Simulation summary

r2SCAN run on CrAu6Zn in P4/mmm, tetragonal finished: energy of formation = -0.09 eV/atom
r2SCAN run on Zr6CuP2 in P-62m, hexagonal finished: energy of formation = -0.80 eV/atom